Calculated properties

Ta(CH$_{3}$)F$_{4}$ surface species on an Al$_{3}$Ta(110) slab with aluminum termination
functional: rev-vdW-DF2
remark: some starts fell apart, so it may be short-lived
Bader charge on the adsorbate (net): -2.12 e
ΔΦ upon adsorption (1 adsorbate per 1.4 nm²): 0.16 eV
upper end of the adsorbate's harmonic vibrational spectrum: 3018 1/cm

interstitial H in amorphous In-Zn oxide (In:Zn = 2:1), 168-atom sample no. 2
functional: HSE06 (relaxed in HSE06)
remark: a learned potential made the glass; not checked against measurements; the RPA puts such levels lower in energy
E$_{CBM}$ − ε(+1/-1) for the lowest-energy site at each q (hydride only at q = -1): -1.24 eV
+1/-1 transition level depth below the conduction band edge, from the global-minimum site of each charge state: -0.84 eV